crystal & system & functional & remark & effective number of nearest neighbors around Na & greatest distance of any Na atom from its ideal site [Å] & average bond length d_av of La [Å] & shortest La–X bond (X = any bonded atom) [Å] & effective number of nearest neighbors around La & greatest distance of any La atom from its ideal site [Å] \\
\hline
La/Na-substituted BaTiO3 in the perovskite structure (1 Ba-site La and 1 Ba-site Na per 8 f.u.) & minimum-energy configuration among those examined, no residual stress, sp. gr. Cm & r²SCAN+rVV10 & not checked against measurements & 10.6 & 0.27 & 2.711 & 2.563 & 11.5 & 0.15 \\